crystal	system	theory	remark	shortest distance from the molecule's Mo to the surface's Ru [Å]	shortest distance from the molecule's O to the surface's Ru [Å]	shortest distance from the molecule's Br to the surface's Ru [Å]	elongation of the molecule's most stretched Mo-Br bond on adsorption [%]	net Bader charge of the adsorbed molecule [e]
bare Ru(0001)	MoO2Br2 adsorbed, 1.01 nm² cell	r2SCAN+rVV10	the adsorbed molecule has a nearly broken bond	2.47	2.06	2.62	21	-1.06